Relaxed structures from a DFT study of these cases:
- an O vacancy with added 2 H near the interface of amorphous Al2O3 on ZnO(11-20)
- an O vacancy near the interface of amorphous Al2O3 on ZnO(11-20)

They can include metastable forms and reference structures, such as a clean host or a free molecule. Learned potentials proposed many of the starting structures, and made any amorphous part.

A periodic cell (Al50H2O138Zn64, charge +1, net moment 1 μB), relaxed in HSE06:
254
Lattice="11.2082 0 0 0 10.4233 0 0 0 24.4161" pbc="T T T"
Zn 7.521 2.706 0.248
O 3.927 7.168 0.5
O 9.678 1.753 0.565
Zn 3.822 5.166 0.605
O 7.554 10.055 0.578
Zn 9.549 10.217 0.571
O 1.858 4.624 0.736
O 7.556 4.611 0.691
O 3.774 2.089 0.834
Zn 1.857 2.63 0.78
O 9.472 7.285 0.818
Zn 1.978 7.917 0.756
Zn 7.635 7.934 0.806
O 1.987 9.819 0.79
Zn 3.729 0.08 0.922
Zn 9.31 5.257 0.918
O 6.713 2.094 2.184
Zn 10.343 2.535 2.247
Zn 6.636 5.209 2.241
Zn 4.822 7.817 2.243
Zn 6.718 0.141 2.287
O 4.724 4.659 2.274
O 6.675 7.209 2.33
O 4.864 9.81 2.324
O 10.375 9.786 2.323
Zn 1.027 10.411 2.337
O 1.034 1.978 2.374
Zn 4.87 2.693 2.386
O 10.401 4.534 2.358
O 1.117 7.193 2.416
Zn 10.475 7.831 2.411
Zn 1.029 5.24 2.451
Zn 7.609 2.638 3.845
Zn 9.474 0.001 3.943
O 3.897 1.982 3.94
O 9.47 1.979 3.92
O 7.58 4.609 3.912
Zn 3.866 5.241 3.943
O 3.902 7.219 3.89
Zn 7.618 7.821 3.931
O 7.607 9.808 3.882
Zn 3.896 10.419 3.949
Zn 2.017 2.585 3.972
O 2.014 4.568 3.994
Zn 9.454 5.183 3.985
O 9.484 7.167 3.977
Zn 2.04 7.849 4.007
O 2.02 9.821 3.972
Zn 6.7 0.002 5.516
O 6.703 1.982 5.503
Zn 10.423 2.583 5.536
Zn 6.68 5.203 5.54
O 6.687 7.182 5.543
Zn 4.827 7.809 5.534
O 1.087 1.968 5.597
Zn 4.833 2.603 5.556
O 4.805 4.585 5.554
O 10.421 4.563 5.586
Zn 1.08 5.19 5.614
O 1.099 7.173 5.608
Zn 10.438 7.8 5.571
O 4.834 9.787 5.554
O 10.421 9.782 5.561
Zn 1.08 10.413 5.586
Zn 7.651 2.581 7.119
Zn 7.647 7.801 7.121
O 7.639 9.778 7.131
O 9.517 1.948 7.181
O 3.906 1.956 7.173
Zn 2.033 2.577 7.211
O 2.019 4.556 7.231
O 7.629 4.559 7.152
Zn 3.884 5.19 7.184
Zn 9.501 5.174 7.216
O 3.903 7.169 7.166
O 9.508 7.158 7.19
Zn 2.037 7.789 7.22
O 2.028 9.769 7.196
Zn 3.895 10.398 7.163
Zn 9.509 10.392 7.199
O 6.712 7.147 8.743
Zn 6.707 10.409 8.742
O 6.736 1.961 8.768
Zn 4.864 2.578 8.768
Zn 10.46 2.55 8.793
O 10.423 4.529 8.847
O 4.822 4.558 8.813
Zn 6.697 5.166 8.762
Zn 4.846 7.783 8.776
Zn 10.482 7.771 8.772
O 10.449 9.748 8.823
O 4.846 9.759 8.775
Zn 1.101 10.394 8.812
O 1.13 1.952 8.863
Zn 1.091 5.138 8.864
O 1.125 7.125 8.856
Zn 7.744 7.826 10.234
O 7.699 9.767 10.316
O 3.965 1.939 10.392
O 9.569 1.884 10.437
Zn 7.7 2.53 10.369
O 7.605 4.536 10.386
Zn 3.891 5.133 10.432
O 3.92 7.12 10.406
O 9.545 7.101 10.376
O 2.023 9.722 10.407
Zn 3.878 10.382 10.364
Zn 2.093 2.543 10.483
O 2.018 4.539 10.504
Zn 9.498 5.103 10.498
Zn 2.041 7.757 10.456
Zn 9.579 10.318 10.505
H 6.614 7.392 11.585
O 6.765 1.789 12.017
Zn 10.625 2.389 12.006
Zn 4.735 7.779 12.042
O 4.881 9.727 11.953
Zn 6.784 10.161 12.027
Zn 4.862 2.463 12.062
O 10.495 4.357 12.088
O 4.85 4.497 12.111
Zn 6.773 5.003 12.101
Zn 10.393 7.62 12.067
Zn 1.166 10.251 12.14
O 1.292 1.803 12.158
Zn 1.125 5.102 12.209
O 1.156 7.163 12.233
O 10.47 9.623 12.169
H 6.359 6.697 12.601
O 9.016 6.411 13.068
O 7.988 4.034 13.165
O 7.996 9.211 13.211
O 2.618 9.401 13.221
O 9.286 1.497 13.415
O 3.708 1.613 13.386
Al 7.718 2.359 13.414
O 3.689 6.791 13.393
O 2.414 4.212 13.453
Al 9.612 4.792 13.647
Al 3.979 5.041 13.619
Al 2.209 7.757 13.59
Al 4.099 10.322 13.552
Al 2.16 2.4 13.784
Al 9.574 9.983 13.852
Al 8.283 7.677 14.006
O 0.542 2.876 14.37
O 0.124 5.588 14.374
O 5.466 9.963 14.508
O 11.083 0.244 14.597
O 9.877 8.257 14.615
O 6.729 1.95 14.798
Al 10.372 1.93 14.846
O 4.925 4.263 14.889
O 9.511 3.694 15.104
O 1.3 8.124 15.114
Al 11.062 7.107 15.207
Al 1.277 4.379 15.25
Al 6.776 0.213 15.379
O 7.556 7.186 15.505
O 8.55 10.384 15.5
O 2.427 0.391 15.681
O 2.748 5.571 15.728
Al 0.992 9.874 15.703
O 2.512 2.998 15.751
Al 6.1 3.167 15.925
Al 3.755 4.168 16.279
O 4.962 7.684 16.35
O 6.863 4.763 16.415
O 10.161 1.798 16.613
Al 6.209 6.417 16.565
O 10.28 6.622 16.703
Al 3.142 1.515 16.848
Al 10.066 3.554 16.771
O 4.619 2.709 16.949
O 0.409 4.392 16.867
Al 8.709 7.368 16.855
Al 3.434 6.768 16.996
Al 9.461 0.145 17.065
O 6.349 10.36 17.064
O 11.119 9.728 17.183
O 7.206 2.516 17.304
O 4.602 5.418 17.484
Al 5.012 9.122 17.614
O 1.743 6.839 17.743
O 3.925 0.075 17.834
O 8.836 8.828 17.816
Al 7.465 4.139 17.925
Al 0.243 5.897 18.015
O 7.332 6.824 17.968
O 9.195 4.329 18.124
Al 6.991 1.092 18.278
O 2.142 1.613 18.418
O 3.879 7.915 18.434
O 8.679 0.712 18.626
O 2.796 4.171 18.841
Al 11.058 9.02 18.837
Al 4.526 4.468 19.026
Al 7.596 8.281 18.996
Al 1.338 3.054 19.119
O 10.688 7.281 19.139
Al 2.81 0.145 19.177
O 6.278 4.094 19.227
Al 2.357 7.684 19.171
O 6.114 9.193 19.193
O 1.604 9.259 19.291
O 10.882 2.379 19.4
O 0.389 4.731 19.401
Al 9.974 3.932 19.754
O 6.276 1.456 19.957
Al 9.687 1.249 20.085
O 10.38 9.937 20.198
O 8.629 2.768 20.274
O 2.18 6.643 20.488
Al 5.663 10.284 20.522
Al 6.965 3.095 20.572
O 8.157 7.771 20.555
Al 2.36 4.817 20.677
Al 9.79 6.952 20.661
O 3.87 10.321 20.659
O 4.217 4.739 20.759
O 1.814 3.053 20.867
O 9.455 5.223 20.888
O 6.864 4.376 21.803
O 11.028 7.604 21.771
O 6.621 9.652 21.856
O 1.362 0.181 22.033
O 10.121 1.178 21.96
Al 10.868 9.942 21.957
Al 5.282 5.082 22.108
O 5.448 6.841 22.147
Al 1.595 7.087 22.147
Al 1.648 1.981 22.199
Al 7.089 7.781 22.15
O 1.845 5.272 22.361
Al 3.105 10.115 22.35
Al 8.646 4.938 22.505
O 2.916 8.276 22.524
O 3.288 1.575 22.725
O 8.465 6.771 22.788
O 8.765 3.288 23.073
Al 10.111 2.278 23.354
Al 4.561 7.926 23.401
O 10.163 9.217 23.425
O 0.664 2.789 23.471
O 4.614 4.165 23.486
Al 10.228 7.356 23.544
O 6.112 1.571 23.615
O 10.298 5.304 23.573
O 4.5 9.808 23.562
Al 6.345 10.161 23.614
Al 4.545 2.392 23.667
Al 0.839 5.067 23.754
O 6.37 8.246 23.813
O 0.868 6.973 23.905

A periodic cell (Al50H2O138Zn64), relaxed in HSE06:
254
Lattice="11.2082 0 0 0 10.4233 0 0 0 24.4161" pbc="T T T"
Zn 7.507 2.686 0.264
O 3.928 7.151 0.511
O 9.685 1.729 0.609
Zn 3.828 5.149 0.615
O 7.555 10.042 0.564
Zn 9.547 10.2 0.593
O 1.869 4.613 0.748
O 7.549 4.603 0.684
O 3.774 2.064 0.832
Zn 1.861 2.615 0.794
O 9.478 7.266 0.849
Zn 1.987 7.908 0.77
Zn 7.644 7.917 0.803
O 1.986 9.809 0.792
Zn 3.732 0.058 0.92
Zn 9.306 5.234 0.939
O 6.721 2.077 2.174
Zn 6.638 5.2 2.239
Zn 4.833 7.805 2.244
Zn 6.725 0.122 2.278
Zn 10.36 2.522 2.271
O 4.733 4.64 2.276
O 6.684 7.197 2.326
O 4.873 9.796 2.318
O 10.388 9.768 2.334
Zn 1.036 10.4 2.346
O 1.048 1.964 2.393
Zn 4.877 2.675 2.381
O 10.415 4.519 2.364
O 1.132 7.178 2.426
Zn 10.493 7.816 2.427
Zn 1.04 5.227 2.465
Zn 7.62 2.619 3.841
O 3.914 1.965 3.935
O 9.479 1.961 3.93
O 7.596 4.589 3.889
O 3.918 7.203 3.881
Zn 7.636 7.808 3.926
O 7.619 9.795 3.87
Zn 3.912 10.405 3.95
Zn 2.038 2.572 3.984
O 2.032 4.552 3.994
Zn 3.881 5.228 3.95
Zn 9.466 5.169 3.989
O 9.497 7.149 3.981
Zn 2.061 7.834 4.016
O 2.038 9.805 3.968
Zn 9.485 10.408 3.951
O 6.717 1.956 5.488
Zn 10.443 2.565 5.54
O 4.825 4.563 5.545
Zn 6.695 5.184 5.52
O 6.707 7.161 5.522
Zn 4.849 7.79 5.532
O 4.853 9.769 5.542
Zn 6.715 10.402 5.517
O 1.105 1.95 5.598
Zn 4.851 2.585 5.557
O 10.45 4.541 5.567
Zn 1.105 5.178 5.621
O 1.117 7.157 5.603
Zn 10.46 7.779 5.575
O 10.443 9.761 5.553
Zn 1.102 10.395 5.586
Zn 7.659 2.538 7.119
O 7.657 4.513 7.099
O 3.925 7.152 7.132
Zn 7.66 7.773 7.12
O 7.663 9.75 7.118
O 3.927 1.927 7.159
O 9.533 1.921 7.172
Zn 2.065 2.566 7.208
O 2.054 4.541 7.219
Zn 9.518 5.146 7.194
Zn 3.92 5.182 7.195
O 9.52 7.126 7.172
Zn 2.067 7.764 7.227
O 2.05 9.749 7.183
Zn 3.922 10.368 7.168
Zn 9.524 10.368 7.189
Zn 6.707 5.146 8.699
O 6.729 7.117 8.701
O 1.149 1.933 8.843
O 6.761 1.864 8.75
Zn 4.898 2.537 8.762
Zn 10.485 2.521 8.775
O 4.854 4.508 8.795
O 10.483 4.495 8.79
O 1.108 7.131 8.831
Zn 4.851 7.739 8.82
Zn 10.47 7.752 8.764
O 4.864 9.732 8.765
O 10.463 9.732 8.809
Zn 6.736 10.305 8.766
Zn 1.12 10.377 8.792
Zn 1.14 5.154 8.856
O 7.697 4.441 10.232
Zn 7.729 2.492 10.328
O 3.867 7.081 10.3
O 7.72 9.604 10.348
O 9.607 1.828 10.43
O 3.972 1.951 10.374
Zn 2.127 2.558 10.442
Zn 9.536 5.085 10.401
Zn 3.929 5.192 10.427
O 9.57 7.073 10.373
Zn 7.65 7.616 10.357
Zn 2.121 7.769 10.412
O 2.026 9.743 10.394
Zn 3.921 10.338 10.377
O 2.026 4.533 10.497
Zn 9.567 10.262 10.472
H 6.746 6.833 11.518
Zn 10.65 2.442 11.949
Zn 6.822 5.18 11.864
O 6.816 1.85 11.997
Zn 4.898 2.493 12.014
O 10.48 4.405 12.046
Zn 10.423 7.612 12.029
O 4.936 10.052 11.97
Zn 6.806 10.197 11.963
O 1.306 1.837 12.142
O 4.918 4.55 12.092
Zn 1.183 10.286 12.089
Zn 1.14 5.141 12.179
O 1.193 7.203 12.214
O 10.459 9.624 12.195
O 7.934 4.152 13.078
O 9.071 6.555 13.172
O 2.625 9.503 13.224
O 3.732 1.731 13.443
Al 7.715 2.462 13.393
O 2.456 4.286 13.414
O 7.923 9.43 13.421
Al 4.1 0.023 13.455
O 9.271 1.544 13.453
Al 2.261 7.832 13.52
Al 9.571 4.872 13.573
Al 4.041 5.075 13.58
O 3.735 6.86 13.611
Al 2.171 2.505 13.73
H 6.494 7.141 13.65
Al 9.613 10.057 13.809
Al 8.094 7.736 14.021
O 0.549 2.978 14.297
O 0.131 5.611 14.302
Zn 5.22 7.947 14.304
O 11.059 0.337 14.632
O 5.35 9.876 14.598
O 9.848 8.37 14.703
O 6.779 1.906 14.805
Al 10.399 2.06 14.798
O 4.913 4.228 14.863
O 9.452 3.765 15.011
O 1.286 8.18 15.028
Al 11.092 7.113 15.12
Al 1.267 4.439 15.255
Al 6.805 0.169 15.38
O 2.718 5.55 15.748
Al 0.96 9.879 15.685
O 2.389 0.356 15.796
O 2.449 3.012 15.775
O 7.689 7.538 15.758
O 8.578 10.266 15.779
Al 6.126 3.192 15.927
Al 3.754 4.139 16.245
O 6.878 4.845 16.296
O 5.035 7.624 16.319
Al 9.173 8.274 16.46
O 10.201 2.006 16.571
Al 6.452 6.524 16.588
Al 9.919 3.75 16.705
O 10.363 6.906 16.681
O 0.276 4.533 16.776
Al 3.119 1.521 16.885
O 4.613 2.658 16.891
Al 3.399 6.671 17.033
O 6.306 -0.001 17.072
Al 9.556 0.498 17.126
O 10.94 9.72 17.138
O 7.218 2.686 17.33
O 4.504 5.321 17.517
O 1.717 6.783 17.746
Al 4.997 9.152 17.677
O 3.921 0.098 17.906
Al 7.357 4.481 17.978
Al 0.161 5.947 17.989
O 9.131 4.409 18.149
O 8.876 8.696 18.125
Al 6.989 1.207 18.235
O 7.086 6.464 18.233
O 3.796 7.929 18.337
O 2.095 1.606 18.448
O 8.682 0.8 18.614
Al 10.801 8.965 18.843
O 2.74 4.128 18.929
Al 7.543 7.978 19.023
Al 4.463 4.446 19.068
Al 2.261 7.694 19.134
Al 2.73 0.113 19.186
Al 1.286 3.034 19.174
O 10.712 7.216 19.22
O 6.107 9.041 19.17
O 1.475 9.259 19.219
O 6.192 4.034 19.261
O 0.332 4.694 19.341
O 10.841 2.34 19.427
Al 9.931 3.913 19.737
O 6.274 1.396 19.931
Al 9.652 1.246 20.16
O 8.604 2.749 20.328
O 10.298 9.927 20.254
O 2.167 6.657 20.483
Al 5.665 10.201 20.464
Al 6.931 3.06 20.566
O 8.129 7.65 20.623
O 3.851 10.251 20.642
Al 2.33 4.813 20.695
Al 9.787 6.886 20.707
O 4.176 4.736 20.803
O 1.735 3.052 20.925
O 9.461 5.165 20.942
O 6.848 4.332 21.82
O 11.007 7.58 21.81
O 6.6 9.606 21.839
O 1.356 0.141 22.03
O 10.129 1.167 22.014
Al 10.85 9.918 21.985
Al 5.271 5.05 22.125
Al 1.584 7.085 22.149
Al 1.625 1.943 22.225
O 5.441 6.804 22.179
Al 7.083 7.728 22.178
Al 3.109 10.086 22.339
O 1.824 5.279 22.371
Al 8.627 4.895 22.543
O 2.912 8.254 22.542
O 3.284 1.544 22.71
O 8.45 6.722 22.86
O 8.76 3.254 23.125
Al 10.118 2.263 23.405
Al 4.556 7.905 23.411
O 0.674 2.736 23.521
O 4.605 4.135 23.503
O 10.151 9.194 23.453
O 6.104 1.547 23.605
O 10.307 5.273 23.609
Al 10.222 7.332 23.575
O 4.497 9.788 23.561
Al 6.341 10.139 23.596
Al 4.537 2.362 23.662
Al 0.846 5.083 23.783
O 6.365 8.231 23.824
O 0.867 6.97 23.928
